Calculated properties

With r²SCAN+rVV10, we obtain for Cs2 Ni1 Sn2 Te9 Tl2 (space group Fmmm) a modulus of elasticity in shear of 12 GPa and a Young's modulus of 31 GPa.
With r²SCAN, from the optical spectrum, we obtain for CaRhSn$_2$ intermetallic (space group Cmcm) a Drude plasma frequency of 4.22 eV.